Simulation summary

- cubic platinum dialuminide (PtAl2) in Fm-3m, Pd diffusing by the vacancy mechanism, occupying the Al lattice site, associated with a missing Al atom: DFT (r2SCAN) Q_Bader(Pd), lowest-energy state -0.96 e, magnetic moment of Pd in the lowest-energy state 0 μB, relaxation volume in the lowest-energy state -8.7 Å3, nearest palladium-aluminum separation in the lowest-energy state 2.59 Å, nearest palladium-platinum separation in the lowest-energy state 2.87 Å